Calculated properties

* SrNiRuP₂ (I4̄m2): DFT (r2SCAN) V_zz at the Sr nucleus -2.46 ×10²¹ V/m², η_Q(Sr) 0.00, magnitude of C_Q(Sr) 18.1 MHz, highest-frequency Sr NQR line 3.02 MHz, V_zz at the Ni nucleus 0.04 ×10²¹ V/m², V_zz at the Ru nucleus -0.73 ×10²¹ V/m²